Calculated properties

## HgCd₂O₂Cl₂ (No. 12)
r²SCAN results
mean atoms-in-molecules (AIM) basin volume for Hg: 24.8 Å^3
mean atoms-in-molecules (AIM) basin volume for Cd: 15.4 Å^3
mean atoms-in-molecules (AIM) basin volume for O: 14.1 Å^3
mean atoms-in-molecules (AIM) basin volume for Cl: 27.3 Å^3

## Rb2CrSnBr6 (I4/mmm)
r²SCAN+U+rVV10 results
mean atoms-in-molecules (AIM) basin volume for Rb: 32.0 Å^3
mean atoms-in-molecules (AIM) basin volume for Cr: 12.0 Å^3
mean atoms-in-molecules (AIM) basin volume for Sn: 21.2 Å^3
mean atoms-in-molecules (AIM) basin volume for Br: 39.2 Å^3

## BaSrZnIn (No. 216)
r²SCAN results
mean atoms-in-molecules (AIM) basin volume for Ba: 30.5 Å^3
mean atoms-in-molecules (AIM) basin volume for Sr: 23.1 Å^3
mean atoms-in-molecules (AIM) basin volume for Zn: 36.4 Å^3
mean atoms-in-molecules (AIM) basin volume for In: 47.2 Å^3

## Sr₂Ni₆B (No. 225)
r²SCAN results
mean atoms-in-molecules (AIM) basin volume for Sr: 14.7 Å^3
mean atoms-in-molecules (AIM) basin volume for Ni: 14.4 Å^3
mean atoms-in-molecules (AIM) basin volume for B: 9.3 Å^3